Calculated properties

formula	symmetry	case	theory	result
Mg5ZnS2Te4	P3m1	-	HSE06	calculated direct band gap 2.505 eV; harmonic average of the effective mass of holes over crystal directions 0.484 m_0
CsOsF6	R-3	uniaxial strain ∥ [1-100]: -1.5%	r2SCAN0	calculated bandgap energy 5.0 eV
CaPdAg4	F-43m	-	HSE06	softest optical mode frequency at q = 0 (negative if unstable) 35.22 cm^-1
Cd3HgTl4Cl4	I-42m	(001) plane strained biaxially by +1.2%	PET-OMat-S (machine-learned potential)	softest optical mode frequency at q = 0 (negative if unstable) -41.00 cm^-1